Calculated properties

| Compound | Case | Theory | Zn-O Wiberg bond order (bond to the leaving group) | Intrinsic atomic orbital (IAO) charge of the departing oxygen [e] |
|---|---|---|---|---|
| second intermediate in the aqueous cleavage of the Zn-O bond of Zn(OH)(H2O)2-OZn(OH)(H2O)2 (a cluster model of an oxide of In, Ga, Zn or Sn, such as IGZO or ITO) by two HF | 3 further explicit waters, etchant at 1 mol/L, its parts already together, a path on which the metal first binds the new group; at this point: with the bond whole and a new group other than water on the metal | ωB97M-V/SMD//B3LYP-D4 | 0.16 | -1.08 |